Calculated properties

compound; case; method; remark; result
As on Ga's site with added H near the interface of Al2O3 on As-terminated In0.5Ga0.5As(001); 2.3 Å into the In0.5Ga0.5As from interface 1, the upper As-terminated (001) face of In0.5Ga0.5As against Al2O3; HSE; one site in one model; "net spin polarization N↑ − N↓ in charge state 0 1 μ_B; max. Hirshfeld spin per atom (As, q = 0) 0.25 μ_B"
interstitial O near the interface of amorphous La2O3 on amorphous SiO2; 1.8 Å into the amorphous La2O3 from interface 1, bonded to 4 La at charge +2, bonded to 4 La at charge -2; HSE; "one site in one model; the defect moves or rebonds away from this site"; "net spin polarization N↑ − N↓ in charge state -1 1 μ_B; distance from the O atom to its nearest bonded neighbor, La, in the -1 charge state 2.301 Å; IAO atomic charge of O for the defect in charge state -1 -0.73 e; max. Hirshfeld spin per atom (O, q = -1) 0.47 μ_B"
V_O + 2 H near the a-HfO2/a-SiO2 interface; 2.0 Å into the amorphous HfO2 from interface 1; HSE; one site in one model; net spin polarization N↑ − N↓ in charge state +2 0.00 μ_B
near-interface V_Ga for SiO2 on polar-face Al0.25Ga0.75N; 5.8 Å into the Al0.25Ga0.75N from interface 1, the metal face, (0001), of Al0.25Ga0.75N against SiO2, at a site bonded to 4 N; HSE; one site in one model; "net spin polarization N↑ − N↓ in charge state -3 0.00 μ_B; shortest N···N separation across the vacancy, charge state -3 3.46 Å"
an adatom of Zr on free-standing monolayer 2H-MoSe2; -; HSE; "the same atoms are lower as another defect; such sites, shapes and spins missed their lab check"; "net spin magnetic moment (q = +2) 2 μ_B; shortest Zr–Se bond length, charge state +2 2.61 Å; out-of-plane height of Zr above the monolayer's outer atomic plane in the +2 charge state 1.72 Å; Zr Bader charge, charge state +2 1.40 e; net spin magnetic moment (q = +1) 3 μ_B; shortest Zr–Se bond length, charge state +1 2.60 Å"
interstitial H near the interface of amorphous La2O3 on amorphous HfO2; 5.3 Å into the amorphous La2O3 from interface 2, bonded to 1 La + 1 O at charge +1, bonded to 3 La at charge -1; HSE; one site in one model; "net spin polarization N↑ − N↓ in charge state -1 0.00 μ_B; distance from the H atom to its nearest bonded neighbor, La, in the -1 charge state 2.413 Å; IAO atomic charge of H for the defect in charge state -1 -0.30 e"
O vacancy in the vicinity of the a-SiO2/a-Y2O3 interface; 2.7 Å into the amorphous Y2O3 from interface 1, at a site bonded to 4 Y; HSE; "one site in one model; the defect moves or rebonds away from this site"; "net spin polarization N↑ − N↓ in charge state +2 0.00 μ_B; shortest Y···Y separation across the vacancy, charge state +2 3.57 Å"
In on Hf's site near the interface of amorphous HfO2 on amorphous InGaZn4O7; 2.6 Å into the amorphous HfO2 from interface 1, at a site bonded to 7 O; HSE; one site in one model; "net spin polarization N↑ − N↓ in charge state -1 0.00 μ_B; distance from the In atom to its nearest bonded neighbor, O, in the -1 charge state 1.993 Å; IAO atomic charge of In for the defect in charge state -1 1.18 e"